Computed values

gaseous Ta(NH2)3Br2; ωB97X-D3(BJ); dipole moment μ: 1.35 D
amorphous Ga-Zn oxide (Ga:Zn = 1:5), O atom (bonded to 4 Zn; 3.88 Å from the defect) at interstitial H (charge +1; as a hydroxyl; nearest metals Zn at 2.5 Å, Ga at 2.5 Å, Zn at 2.5 Å, Zn at 2.6 Å and Zn at 2.7 Å); HSE06 on r²SCAN geometries (remark: such values missed their lab check; a learned potential made the glass); ¹⁷O quadrupole coupling constant (C_Q): -1.76 MHz
clean m-HfO₂(-111), surface O atom (bonded to 3 Hf, and to Hf of the adsorbate; 0.3 Å below the adsorbate-free surface's top heavy atom) beside intact adsorbed HfI4, adsorbate coverage of 0.76 per nm²; r²SCAN+rVV10; minimum O–Hf bond length: 2.10 Å; largest bonded O–Hf distance: 2.75 Å; O–Hf(ads) bond length: 2.10 Å
F-43m InSb host with germanium incorporated at 6.25% of the antimony lattice positions (9.0×10²⁰ cm⁻³), neutral dopants in a periodic supercell, lattice constants fixed at the undoped r2SCAN+rVV10 values, without SOC; HSE06 on r²SCAN geometries (remark: not checked against measurements); impurity scattering potential for holes (rms matrix element times cell volume) at q = 0.68 Å⁻¹ and 0.27 eV from the valence band edge: 59 eV Å³
dissociation SiH₂Cl₂* → SiH₂Cl* + Cl* on the mixed Ru/Si-terminated RuSi(110) surface (CsCl structure) precovered with 16.5 Ru atoms per nm², cell cross-section 0.97 nm^2; harmonic transition-state theory on RPBE//rev-vdW-DF2 (remark: the surface itself rearranges; the program warned about an electronic state; an adsorbed state may be short-lived; a lower path, on which other bonds change too, may exist; the path may rise further; only an estimate, as no saddle converged); log10 of the reverse rate constant in s⁻¹ at 300 °C, per site at unit coverages: -5.5
the aqueous cleavage of the Si-Ge bond of Si(GeH3)(OH)2-GeH3 (a cluster model of SiGe) by H3PO4, 3 further explicit waters, etchant at 1 mol/L, associative path; PBE0-D3(BJ)/SMD//B3LYP-D4 (remark: this method missed its lab check); Gibbs free energy of the first intermediate (adduct) relative to the separated reactants at 25 °C: 50.8 kJ/mol
N/Ir(110) (single adatom); transition-state theory on RPBE with PBEsol's prefactor (remark: the same calculation in r2SCAN+rVV10 missed its lab check on barriers); k_hop per path along the easiest direction (T = 25 °C): 0.00089 s⁻¹; k_hop per path along the easiest direction (T = 100 °C): 1.7 s⁻¹; k_hop per path along the easiest direction (T = 250 °C): 9000 s⁻¹; k_hop per path along the easiest direction (T = 400 °C): 1.1e+06 s⁻¹
amorphous Ga-Zn-O with Ga:Zn = 1:2, Ga atom (bonded to 4 O; 4.00 Å from the defect) at interstitial H (charge -1; as a hydroxyl; nearest metals Ga at 2.4 Å, Zn at 2.5 Å, Zn at 2.5 Å, Zn at 2.7 Å and Zn at 2.7 Å); DFT-r2SCAN (remark: not checked against measurements; a learned potential made the glass; metals trap two of the electrons, and in HSE06 such forms are almost never as stable as charge +1; includes a lasting rearrangement of the glass; without the cell's charged background, about 0.2 eV higher per unit of positive charge; with the core hole its sign may differ); initial-state gallium 1s core-electron binding energy minus its mean value in the film without defects: 0.09 eV; Ga 1s binding energy shift without final-state effects, relative to the same atom in the absence of the defect: 0.28 eV
vacant O site near the amorphous Al₂O₃/monolayer WSe₂ interface, a-Al₂O₃, distance to interface 2: 2.1 Å, site coordination: 3 Al, EF = E_VBM(ML WSe₂), reference: O₂ molecule; r²SCAN+rVV10 (remark: one site in one model; not checked against measurements); ΔEf, charge state +1: 7.74 eV; ΔEf, charge state 0: 7.18 eV
amorphous In-Zn-O with In:Zn = 1:2, O atom (bonded to 2 In and 2 Zn; 2.78 Å from the defect) at an O vacancy (charge +2; the missing O was bonded to 2 In and 2 Zn; nearest metals In at 2.4 Å, Zn at 2.5 Å, Zn at 2.7 Å, In at 2.8 Å and Zn at 2.9 Å); DFT-r2SCAN (remark: such values missed their lab check; a learned potential made the glass; includes a lasting rearrangement of the glass); ¹⁷O quadrupole coupling constant (C_Q): 2.63 MHz; EFG tensor asymmetry: 0.64
β-Si3N4 (P63/m), Hf on Si's site next to interstitial O, charge -1, spin 1/2, about C1 symmetry, nucleus: O with 1 Si at 1.79 Å, 1 Hf at 2.04 Å and 1 N at 2.06 Å, part of the defect and with the most spin; r²SCAN on HSE06 geometries (remark: this charge is never the stable one); ¹⁷O CQ: -5.68 MHz; Voronoi spin population of the atom: 0.467 electrons
amorphous In-Ga-O with In:Ga = 1:1, O atom (bonded to 1 In and 2 Ga; 3.30 Å from the defect) at an O vacancy (charge +2; the missing O was bonded to 2 In and 1 Ga; nearest metals In at 2.1 Å, In at 2.7 Å, Ga at 3.0 Å, Ga at 3.0 Å and Ga at 3.2 Å); DFT-r2SCAN (remark: such values missed their lab check; a learned potential made the glass; includes a lasting rearrangement of the glass); ¹⁷O quadrupole coupling constant (C_Q): 5.54 MHz; EFG tensor asymmetry: 0.52
α-cristobalite SiO₂(101) with a single-silanol density of 4.9 nm⁻², band of the Si-O stretch of OH bonded to Si (mixed with the motion of the slab's own bonds; the lower in wavenumber of 2 such; one mode per cell) at the reacting site before the step O-HfI3* + H2O → O-HfI2(OH)* + HI (earlier: HfI4 binds at O-H and loses I as HI), supercell cross-section 1.6 nm²; DFT-PBEsol (remark: not checked against measurements; rough, from few k-points); IR band intensity per simulation cell (sum over both field directions parallel to the surface): 6.9 km/mol
transition state of the gas-phase reaction Hf(CH3O)3Cp + SiH(OSiH3)3 → HfH(CH3O)3 + Si(OSiH3)3(cyclo[CHCHCHCHCH]), singlet path; second reactant: a molecular model of a hydride; surface modeled: silica; ωB97X-D3(BJ) (remark: another of the model's groups binds in the highest saddle, which may lie too low); Si-C distance (forming bond): 2.56 Å; Mayer bond order between the bond-forming Si and C atoms: 0.27
short-circuited TiN(111)/Hf₀.₅Zr₀.₅O₂(001)/TiN(111) capacitor with a polar Pca2_1 film and Ti-terminated electrodes, 8 cation planes thick, ordered alloy, rock-salt TiN strained to fit the film, abrupt single-domain model, polarization counted from cubic fluorite, polarized from bottom to top, with one added O atom between cation planes 6 and 7 from the bottom, one per 79 Å², neutral cell, planes counted from the interface that the polarization points away from; r²SCAN+rVV10 (remark: not checked against measurements; the film became distorted at an interface); layer-averaged cation Bader charge (cation layer 1): 2.19 e; layer-averaged cation Bader charge (cation layer 2): 2.67 e; layer-averaged cation Bader charge (cation layer 3): 2.67 e; layer-averaged cation Bader charge (cation layer 4): 2.67 e; layer-averaged cation Bader charge (cation layer 5): 2.67 e; layer-averaged cation Bader charge (cation layer 6): 2.66 e
Ge impurity at the (11-23) symmetric tilt boundary with [1-100] tilt axis in hexagonal close-packed Ru, most favorable segregation site, 1 solute per 0.83 nm²; DFT-r2SCAN; solute-to-nearest-Ru distance for the Ge solute: 2.50 Å; Q_Bader(Ge solute): 0.22 e; atomic volume of the Ge solute (Voronoi): 14.7 Å^3